DFT results

According to DFT-r2SCAN, BO8RbSi3 in C2 has a 2p orbital population per O atom (occupied states) of 5.1 and an occupied O 2p band centre relative to the VBM of -3.08 eV. According to DFT-r2SCAN, BaCuIn4 in Cmcm has a DOS at the Fermi level of 0.33 per eV per atom. At the DFT-r2SCAN level, CoGeRh in P4/nmm shows a plasma frequency ω_p of 3.20 eV, a root mean square (RMS) electron velocity on the Fermi surface of 3.97 ×10⁵ m/s, a figure of merit ρ_0λ of 22.2 ×10⁻¹⁶ Ω m², a minimum plasma energy ħω_p of 2.32 eV, a plasma frequency along the direction where it is highest of 3.56 eV and a ρλ product along the best axis of 18.0 ×10⁻¹⁶ Ω m². According to DFT-HSE06, C10H15ClCuN2O2S in P-1 has a calculated direct band gap of 3.25 eV. According to DFT-HSE06, CrF5SZn in P1 has a calculated direct band gap of 2.72 eV. At the DFT-r2SCAN level, CuMnPt2 in I4/mmm shows a density of states at the Fermi level with spin-orbit coupling of 0.40 per eV per atom and an atomisation energy per atom including spin-orbit effects of 4.82 eV atom⁻¹. At the DFT-r2SCAN level, ordered Hf0.5Zr0.5TaGe in I4mm shows an elastic stiffness constant C11 of 215 GPa, an elastic stiffness constant C12 of 173 GPa, an elastic stiffness constant C13 of 92.8 GPa, an elastic stiffness constant C33 of 325 GPa, an elastic stiffness constant C44 of 83.8 GPa and an elastic stiffness constant C66 of 162 GPa. According to r2SCAN+rVV10, ordered Cs0.5Na0.5SnBr3 in R3 has an absolute value of the nuclear quadrupole coupling constant of sodium of 0.227 MHz and a highest Na NQR frequency of 0.113 MHz. At the DFT-r2SCAN level, O8V2Zn3 in C2/c shows an elastic stiffness constant C46 of 5.0 GPa. According to r2SCAN+rVV10, Ce2S2Te in P-3m1 has an energy separation to the next valence band of the same spin of 0.28 eV. At the r2SCAN+U+rVV10 level, Cl6FeRb2Tl in R-3m shows a calculated direct band gap of 1.83 eV and a calculated band gap with SOC of 1.77 eV. According to DFT-HSE06, YPd5Sb in P4/mmm has a calculated band gap with SOC of 0.00 eV. At the r2SCAN+U level, Ba2CoRuO6 in Cm shows a CBM effective mass of 2.70 mₑ. At the DFT-r2SCAN level, Ca2Ir3ZnSi4 in P-4m2 shows a Ca 3d projected DOS at the Fermi level (states/eV per Ca atom) of 0.42, an Ir 5d projected DOS at the Fermi level (states/eV per Ir atom) of 0.56, a Zn 3d projected DOS at the Fermi level (states/eV per Zn atom) of 0.021 and a Si 3p projected DOS at the Fermi level (states/eV per Si atom) of 0.44. According to r2SCAN+U, Cr3Fe3Li4Nb2O16 in Cm has a d_NN(Li–O) of 1.78 Å, a d_NN(Nb–O) of 1.93 Å, a d_NN(Cr–O) of 1.94 Å and a d_NN(Fe–O) of 1.94 Å. According to DFT-HSE06, C10H18N2O6Zn2 in P21/c has a calculated energy gap of 6.40 eV. At the r2SCAN+rVV10 level, Se3Y2 in Fddd shows a hole mass along the b-axis of 0.80 mₑ, an a-axis hole mass m_h,a of 0.84 mₑ and a hole effective mass along c of 1.0 mₑ. According to r2SCAN shifted to the HSE06 gap, Ba2CaH6 in P-3m1 has a refractive index for 589 nm light polarised normal to the c axis of 2.06 and a RI at 589 nm (along c) of 2.13. At the DFT-r2SCAN level, MnNi3 in I4/mmm shows an incompressibility of 189 GPa. At the DFT-r2SCAN level, Al4Ca2CuPt in Amm2 shows a reflectance at a wavelength of 450 nm of 52 %, a reflectance at a wavelength of 550 nm of 50 %, a reflectance at a wavelength of 633 nm of 51 % and a reflectance at a wavelength of 650 nm of 52 %. At the DFT-r2SCAN level, ordered Hf0.5Zr0.5AsTe in Imm2 shows an imaginary part of the interband dielectric function at 3 eV of 14 and an imaginary part of the interband dielectric function at 5 eV of 12. According to DFT-r2SCAN, MgNiPt2 in Cmmm has a modulus of the Ni atomic spin moment with SO coupling of 0.87 μ_B, a modulus of the Pt atomic spin moment with SO coupling of 0.16 μ_B and a net spin moment with SOC of 1.09 μB per formula unit. At the DFT-r2SCAN level, CuSi2Ti in I4/mmm shows an absolute value of the nuclear quadrupole coupling constant of copper of 9.75 MHz and a highest Cu NQR frequency of 4.87 MHz. At the r2SCAN+U level, In2MnO6Zn in R3 shows a m_e* in the ab plane of 1.8 mₑ and a m_e* along c of 1.2 mₑ. At the DFT-HSE06 level, MnO7Si2Yb in C2 shows a largest absolute integrated magnetization in any Mn atomic sphere of 3.35 μ_B and a largest absolute integrated magnetization in any Yb atomic sphere of 0.99 μ_B. According to r2SCAN+rVV10, ordered RbK0.5Li0.5Te in Ibam has a VB1–VB2 splitting of 0.00 eV. At the DFT-r2SCAN level, hcp Rh in P63/mmc shows an unscreened Drude ħω_p of 8.50 eV, a smallest principal Drude plasma energy ħω_p of 8.02 eV, a lowest plasmon energy of 9.27 eV, a −ε′/ε″ (633 nm) of 0.77, a solar-weighted absorptance of an optically thick sample of 20 % and a T_vis of a 10 nm film of 10 %. When Rh (Fm-3m) is measured, the plasma energy is 4.16 eV (from infrared Drude fit, optical). At the r2SCAN+rVV10 level, Al(C4O4)(OH)·3H2O in P-1 shows a volume per atom of 9.0 Å^3/atom. According to DFT-r2SCAN, FeHf2Zn in P4/mmm has a density of states at the Fermi level with spin-orbit coupling of 0.58 per eV per atom and an atomisation energy per atom including spin-orbit effects of 4.74 eV atom⁻¹. According to DFT-r2SCAN, GeMn4V3 in Pmmm has a magnetization M of 0.63 μ_B/atom. According to DFT-r2SCAN, Ag6Al3Sr2 in R-3c has an average Bader volume of Sr of 19.4 Å3, an average Bader volume of Ag of 25.7 Å3 and an average Bader volume of Al of 13.3 Å3. At the DFT-r2SCAN level, Cu2S3Y in C2/m shows a mean net atomic charge of Y from Bader analysis of 1.99 e, a mean net atomic charge of Cu from Bader analysis of 0.55 e and a mean net atomic charge of S from Bader analysis of -1.03 e.